Computed values

## clean (0001) surface of ruthenium in comparison with amorphous SiO₂ bearing 4.1 OH per square nanometer, initial uptake of tricarbonyl(1,3-cyclohexadiene)ruthenium after the inhibitor butylphosphonic acid (100 Pa; a layer with a one-molecule gap in each cell wherever it stays), precursor at 10 Pa
transition-state theory on rev-vdW-DF2//r2SCAN+rVV10 (no better than guessing on published processes) results
remark: this method missed its lab check on sticking probabilities; first steps on ideal surfaces, not a film's selectivity; one patch of a glass that a learned potential made; the slab has a lower form; this approach missed its lab check on selectivity; uptake on Ru(0001) is rough
lg of the substrate-to-substrate uptake rate ratio, Ru(0001) divided by SiO₂, T = 150 °C: -19.9
lg of the substrate-to-substrate uptake rate ratio, Ru(0001) divided by SiO₂, T = 250 °C: -16.9